r2SCAN+rVV10 gives PbSn₃Nb₄O₁₂F₄ [P-1] an area-normalized exfoliation energy of 35.3 meV/Å^2 and an E_exf (no vdW term) of 18.7 meV/Å^2.
r2SCAN+D4 predicts that MoSiN₃H [R3m] has a K0 of 125 GPa.
r2SCAN predicts that Ni3Ga [Pm-3m] has a density of 9.21 g/cm^3, a ΔE vs. competing phases of -23 meV/atom, a cohesive energy of the solid of 4.48 eV per atom and a density of states at the Fermi energy of 0.52 per eV per atom.
r2SCAN+rVV10 predicts that Mg₂RuH₆ [Fm-3m] has a formation energy of -0.41 eV per atom.